Simulation summary

CsRb3InHf2ZrSbO12 [P1] was studied in r2SCAN, where its hydrogenic donor binding energy equals 97.3 meV, its effective Bohr radius of a hydrogenic donor equals 7.0 Å and its total (electronic + ionic) dielectric constant ε_0 for screening of a point charge equals 11.2.

Cd1 Hf1 Mg1 S4 [No. 74] was studied in r2SCAN+rVV10, where its hydrogenic donor binding energy equals 16.7 meV, its effective Bohr radius of a hydrogenic donor equals 23.8 Å and its total (electronic + ionic) dielectric constant ε_0 for screening of a point charge equals 17.9.

In10 Mg1 S6 Se10 [No. 10] was studied in r2SCAN+rVV10, where its hydrogenic donor binding energy equals 5.9 meV, its effective Bohr radius of a hydrogenic donor equals 79.0 Å and its total (electronic + ionic) dielectric constant ε_0 for screening of a point charge equals 15.4.

Within r2SCAN, Cd1 Hg5 S8 Zn2 [No. 111] is found to have a hydrogenic donor binding energy of 3.6 meV, an effective Bohr radius of a hydrogenic donor of 116.7 Å and a total (electronic + ionic) dielectric constant ε_0 for screening of a point charge of 17.2.

Ag1 As4 In1 Si2 [No. 82] was studied in r2SCAN, where its hydrogenic donor binding energy equals 3.3 meV, its effective Bohr radius of a hydrogenic donor equals 136.5 Å and its total (electronic + ionic) dielectric constant ε_0 for screening of a point charge equals 16.0.

Within r2SCAN+rVV10, Al1 Hg2 In3 P8 Sn2 [No. 81] is found to have a hydrogenic donor binding energy of 5.0 meV, an effective Bohr radius of a hydrogenic donor of 100.8 Å and a total (electronic + ionic) dielectric constant ε_0 for screening of a point charge of 14.3.

Within r2SCAN, Cu1 Li1 Mg1 Se2 [No. 156] is found to have a hydrogenic donor binding energy of 10.2 meV, an effective Bohr radius of a hydrogenic donor of 47.9 Å and a total (electronic + ionic) dielectric constant ε_0 for screening of a point charge of 14.7.

Within r2SCAN, Ba2ScSbO6 [Fm-3m] is found to have a hydrogenic donor binding energy of 28.25 meV, an effective Bohr radius of a hydrogenic donor of 12.4 Å and a total (electronic + ionic) dielectric constant ε_0 for screening of a point charge of 20.2.